Simulation summary

K3AlO3 in C2/m, neutral K vacancy (site 2 of 3), 28-atom cell, from the pure elements
functional: DFT (PBEsol)
formation energy: 3.1 eV

YHBrI, neutral H vacancy (VH) in a sheet, pure-element reservoirs, 36-atom supercell
functional: HSE06 hybrid DFT
formation energy: 1.1 eV

CsRbC2 in Pnma, neutral C vacancy, 32-atom cell, from the pure elements
functional: MACE-MPA-0+D3(BJ) (machine-learned potential)
formation energy: 3.0 eV

triclinic CsLi2YBr6 in P1, no. 1, neutral Br vacancy (VBr) (site 4 of 6), pure-element reservoirs, 30-atom supercell
functional: DFT (PBEsol)
formation energy: 4.1 eV

GaAl3PAs3 in P3m1, neutral As vacancy (next to 3 Al and 1 Ga), 32-atom cell, from the pure elements
functional: PBEsol+D3
remark: doubtful: it includes the strain energy of another functional's geometry
formation energy: 3.8 eV

monoclinic Sc2In3Ga3N8 in Cm, no. 8, neutral N vacancy (VN) (site 6 of 8), pure-element reservoirs, 32-atom supercell
functional: SevenNet-l3i5 (machine-learned potential)
formation energy: 2.2 eV

Ni9AlGe2 in P4/mmm, neutral Al-on-Ge antisite, 48-atom cell, from the pure elements
functional: r2SCAN meta-GGA
formation energy: -0.7 eV

trigonal Mg3RhPt2 in P-3m1, no. 164, neutral Pt vacancy (VPt) (site 2 of 3), pure-element reservoirs, 48-atom supercell
functional: r2SCAN meta-GGA
formation energy: 1.9 eV

ZrNi4Ga in F-43m, neutral Zr vacancy, 24-atom cell, from the pure elements
functional: PET-MAD-S 1.6 (machine-learned potential)
formation energy: 3.6 eV

orthorhombic MgCd2SSe2 in Immm, no. 71, neutral Cd vacancy (VCd), pure-element reservoirs, 30-atom supercell
functional: DFT (PBEsol)
formation energy: 2.3 eV

RuFeIr4 in Pmmm, neutral Ru vacancy, 36-atom cell, from the pure elements
functional: PET-OMat-S (machine-learned potential)
formation energy: 2.0 eV

monoclinic Co4B3 in C2/c, no. 15, neutral B vacancy (VB) (10-fold site), B-rich environment, 42 atoms per supercell
functional: HSE06 hybrid DFT
remark: doubtful: it includes the strain energy of another functional's geometry
formation energy: 0.1 eV